r²SCAN ΔSCF on r²SCAN+rVV10 geometries gives a surface Ru atom (bonded to O and 9 Ru, and to N of the adsorbate; 1.0 Å below the adsorbate-free surface's top heavy atom) beside intact adsorbed SiH2(NEt2)2 on 0.25 ML O(hcp)/Ru(0001)-(2×2) (areal coverage of 0.57 per square nanometer) (remark: its lab check passed, but had no case like this; partly dissociated, with a bond stretched by over 18%; at best metastable, as a reacted form is lower; a bond of the surface opens) a Ru 3d5/2 core-level binding energy relative to EF (calibrated against one experimental peak) of 280.15 eV, a binding energy offset of the ruthenium 3d5/2 photoemission peak from the substrate's own peak of 0.16 eV, a Ru 3d5/2 initial-state shift vs. the substrate line of 0.22 eV and a Ru 3d5/2 final-state shift vs. the substrate line of -0.06 eV.